1. hexagonal Ta2CSb in No. 194: SevenNet-0 (machine-learned potential) (remark: without LO-TO splitting) highest phonon wavenumber at q = 0 (without LO–TO splitting) 480 1/cm